Simulation summary

P42/mnm SnO2(100) on Fm-3m NaF(100) / r²SCAN+rVV10 / W$_{sep}$: 0.735 J/m^2 / smallest cross-interface atomic separation: 2.07 Å / dipole-induced potential shift at the interface: 2.78 eV
gold(111) on a quartz-type silica(0001) substrate / r²SCAN+rVV10 (remark: this method failed a lab check: a work of adhesion's change between two substrates) / W$_{sep}$: 0.350 J/m^2 / work of adhesion (capped at twice the metal surface energy): 0.351 J/m^2 / Young contact angle θ$_{Y}$: 136 deg; vs experiment: Au on SiO2: work of adhesion 0.227 J/m² (1353 K, liquid metal, in high vacuum, sessile drop)